## intermetallic NiAg5Au2In16 (space group I222)
DFT (PBEsol) results
ΔEf: -0.09 eV atom⁻¹

## intermetallic Co4Ni2Cu (space group P3m1)
SevenNet-0 (machine-learned potential) results
second-order elastic constant C44: 41.20 GPa
polycrystalline Poisson's ratio ν (Hill average): 0.335

## SrSiO3 (space group P-1), Na substituting for Sr (site 3 of 3), 1 in 6
r2SCAN meta-GGA results
substitution energy: 5.38 eV

## orthorhombic TiLaO3, lanthanum-site cadmium (Cd_{La}), 25% Cd-doped
r2SCAN-L results
electronic density of states near the Fermi level (within about 0.4 eV): 0.466 states/eV per atom

## intermetallic CaPdZn11 (space group P-1), neutral zinc-site vacancy (V_{Zn}) (site 6 of 7), 26-atom supercell
HSE06 hybrid DFT results
electronic density of states near the Fermi level (within about 0.4 eV): 0.282 states/eV per atom

## Sc4HfAl2 (space group R-3m), (10-11) surface, 8.2 Å film
HISS results
remark: doubtful: it includes the strain energy of another functional's geometry
E_surf: 1.56 J/m²

## iridium cobalt telluride (IrCo3Te8) (space group C2/m)
HSE06 hybrid DFT results
calculated electronic band gap: 0.00 eV

## BiSb5SeTe8 (space group Cm), two-dimensional (2D) nanosheet, 1 monolayer
r2SCAN+rVV10 results
remark: doubtful
electron affinity χ: 4.23 eV

## BSe (space group R3m)
HISS results
calculated electronic band gap: 3.22 eV

## Mg5S4Se (space group I4/mmm), Au substituting for Mg (next to 2 S and 4 Se), 1 in 25
N12 results
remark: doubtful: the moment doesn't fit the electron count, so bands are partly filled on this k-mesh
total spin magnetic moment of the cell: 0.778 Bohr magnetons
highest spin moment of any atom: 0.195 Bohr magnetons

## calcium titanium oxide (Ca2Ti3O8) (space group C2/m), (110) surface plane, 15.7 Å thick film
vdW-DF-C09 results
remark: doubtful: it includes the strain energy of another functional's geometry
E_surf: 1.15 J/m²

## CsCl-type PdMn, manganese-site rhenium (Re_{Mn}), 1 out of 16
PBEsol+DMFT results
largest paramagnetic-state d-shell local moment at long times: 4.041 Bohr magnetons
largest instantaneous d-shell moment m_inst: 4.116 Bohr magnetons

## FePTe (space group P21/c), neutral tellurium-site vacancy (V_{Te}), 36-atom supercell
DFT-LDA results
total spin magnetic moment of the cell: 2 Bohr magnetons
highest spin moment of any atom: 0.935 Bohr magnetons

## nickel copper selenide (Ni4CuSe8) (space group F-43m), (001) surface plane, 9.9 Å thick film
r2SCAN+rVV10 results
E_surf: 0.50 J/m²

## CaGeO3 perovskite (space group Pnma), (100) surface plane, 5.3 Å thick film
r2SCAN meta-GGA results
E_vac − E_VBM: 5.47 eV

## intermetallic V3Rh2Pt (space group P4/mmm), (110) surface plane, 7.6 Å thick film
DFT (PBEsol) results
E_surf: 2.97 J/m²